DFT results

Calculations on gaseous Fe(CO)3(thf) (name: tricarbonyl(tetrahydrofuran)iron) with r2SCAN-D4//ωB97X-D3(BJ) (remark: not checked against measurements; a ground state's spin is unsure) yield an adiabatic IP of 6.88 eV.